First-principles data

t-Hf0.5Zr0.5O2 (001) slab in vacuum (P42/nmc, 6 cation layers), orientation given in the axes of a 3.6 × 3.6 × 5.2 Å cell, Hf planes alternating with Zr planes, 1 NH3 per surface, in-plane cell area 26 Å²; r2SCAN+rVV10 (remark: not checked against measurements; the film left that phase as it relaxed, and what it became depends on the search); excess energy per surface area (mean of both faces, relative to the crystal and free NH3 at 0 K): 0.703 J/m²; energy relative to the bulk monoclinic (P21/c) phase and free NH3 at 0 K: 281.9 meV per cation; energy change from the bare film (per NH3 taken up, negative if favorable): -1.599 eV
gas-phase activation of HI by Ir(acac)(CO)2 to give the oxidative-addition product IrH(acac)I(CO)2, acac: acetylacetonate; transition-state theory with Eckart tunneling on ωB97M-V//ωB97X-D3(BJ) (remark: this method missed its lab check on rates; may be far slower at low pressure); log10 of the rate constant in cm³ molecule⁻¹ s⁻¹ (100 °C, high-pressure limit): -18.2; log10 of the rate constant in cm³ molecule⁻¹ s⁻¹ (200 °C, high-pressure limit): -17.2; log10 of the rate constant in cm³ molecule⁻¹ s⁻¹ (300 °C, high-pressure limit): -16.6; log10 of the rate constant in cm³ molecule⁻¹ s⁻¹ (400 °C, high-pressure limit): -16.1
α-Al2O3 in R-3c, Sr on Al's site, charge -1, Sr relaxed off the site, no free-carrier scattering, 1e20 defects/cm³, 300 K, relaxation-time approximation; r2SCAN + T-matrix and Boltzmann transport (remark: this method missed its lab check on dopants that give free carriers; the defect's scattering is probably a little low); phonon frequency (below which 50% of the heat is carried): 4.4 THz; phonon mean free path (below which 50% of the heat is carried): 42 nm
bare NiSi(010), in the setting Pnma, whose b is the shortest axis, Cl atom (bonded to Si of the surface; one of 2 alike) of reacted SOCl2 (split into OS (on Ni and Si) and 2 × Cl (on Si)), coverage 0.89 per nm²; r2SCAN ΔSCF on r2SCAN+rVV10 geometries (remark: its lab check passed, but had no case like this; the thin slab distorts; the surface is metastable, as it has a lower form; other products may be lower); core-level Cl 2p3/2 binding energy (from the Fermi level, calibrated to one measured line): 198.43 eV
bare (110) face of tungsten, tetrakis(dimethylamido)hafnium adsorbed on a full inhibitor layer of trimethoxy(propyl)silane (bound by Si(nPr)(OMe)3 → SiC5H13O2* + CH2O* + ½ H2; 2.0 per nm²), 1.48 nm² periodic slab, gas held at 10 Pa; transition-state theory on r2SCAN+rVV10 (remark: not checked against measurements; the inhibitors move aside, over an unknown barrier; with estimated vibrations); log10 of the equilibrium fractional coverage by the intact molecule, ignoring reactions (250 °C): -7.5
amorphous SiO2 between Ru(0001) electrodes with 1.1 more O per nm², O atom (bonded to 2 Si at 1.59 to 1.62 Å with an angle of 161°; 5.0 Å into the amorphous SiO2 from the electrode's outer plane) in a stack; PBEsol ΔSCF on r2SCAN geometries (remark: atoms' shifts narrowly missed their lab check; one small model of the interface; the shift's zero is unsure by a few tenths of an eV); core-level O 1s binding-energy shift (relative to the mean line 3 to 5.5 Å from the metal in the amorphous SiO2): 0.62 eV; initial-state part of the O 1s shift (relative to the mean line 3 to 5.5 Å from the metal in the amorphous SiO2): 0.06 eV; final-state (screening) part of the O 1s shift (relative to the mean line 3 to 5.5 Å from the metal in the amorphous SiO2): 0.56 eV
clean Si(100)-p(2×2) surface with asymmetric dimers, Pt atom (in C2H6Pt; bonded to 2 C, and to 2 Si of the surface) of reacted Pt(MeCp)Me3 (split into C8H13Pt (on Si) and CH3 (on Si)), θ = 0.85 nm⁻²; r2SCAN on r2SCAN+rVV10 geometries (remark: other products may be lower); Bader charge of Pt (ground state): -0.25 e; Bader charge of Pt (with the core hole, counting its charge): -0.15 e; adsorbate's gain of Bader electrons with the core hole (which overstates the charge transfer): 0.50
iridium monosilicide (IrSi) in Pnma, no deviation from stoichiometry; PBEsol + transition-state theory with r2SCAN vibrations (remark: the same calculation in r2SCAN missed its lab check on diffusion in compounds; the perfect crystal would probably distort at 0 K; a lower path may exist; the crystal distorts easily, so it may depend on the cell; may not be converged with the cell's size); Arrhenius activation energy at 300 °C of the net-transport (not tracer) diffusivity of Si (along a): 3.63 eV; log10 of the net-transport (not tracer) diffusivity of Si in cm²/s at 100 °C (along a): -53.3; log10 of the net-transport (not tracer) diffusivity of Si in cm²/s at 300 °C (along a): -36.1; log10 of the net-transport (not tracer) diffusivity of Si in cm²/s at 400 °C (along a): -31.4
B–O bond scission by H3PO4(aq) in the B(OH)2-OSi(OH)3 cluster model of borosilicate glass, explicit solvation by 2 further H2O, 1 mol dm⁻³ etchant, associative mechanism as an alternative to the lowest route found; r2SCAN-D4/SMD//B3LYP-D4 (remark: this method missed its lab check); Gibbs energy barrier at 25 °C (largest rise from the reactants or any minimum reached first): 57.1 kJ/mol
lanthanum-doped Hf0.5Zr0.5O2 in the polar Pca2_1 phase, La on 6.25% of cation sites with compensating V_O on 1.56% of O sites, stress-free, single Hf15Zr15La2O63 special quasirandom structure, collective polarization reversal through the nonpolar tetragonal intermediate; DFT (LDA) (remark: the same calculation in r2SCAN+rVV10 missed its lab check; the tetragonal structure is distorted; real films switch at far lower fields); intrinsic coercive field from the path's steepest slope (forward): 18.2 MV/cm; intrinsic coercive field from the path's steepest slope (backward): 7.8 MV/cm
added Cu atom in a-Si:H (H content 10 at.%), averaged over the lowest-energy site in each cell; r2SCAN+rVV10 on r2SCAN geometries (remark: not checked against measurements; a learned potential made the glass; charge or spin leaves the guest in some cells); transition level above valence band (+1/0): 0.63 eV; transition level above valence band (0/-1): 0.78 eV
gas-phase dissociation TiCpBr3 → TiBr3 + Cp; ωB97M-V//ωB97X-D3(BJ) (remark: not checked against measurements); bond dissociation energy at 0 K: 2.99 eV